{"compound": "CrHfAs₂", "space_group": "No. 164", "system": "+1% biaxial strain in the (0001) plane", "method": "HSEsol", "computed band gap [eV]": 0.00}